Computed values

Q: What does DFT-PBEsol give for Ru diffusing along the (112̄2) grain boundary with symmetric tilt about [11̄00] in hexagonal close-packed Ru (remark: the same calculation in r2SCAN missed its lab check)?
A: The E_f(V_Ru) is 2.52 eV and the energy required to form a Ru self-interstitial is 4.70 eV.